First-principles data

## HgZnSeTe (P3m1)
PW91+U results
mean atomic volume: 30 Å³/atom

## RuOCl2, free-standing 2D crystal, +2% biaxial strain in its plane
PBE results
electron work function: 5.8 eV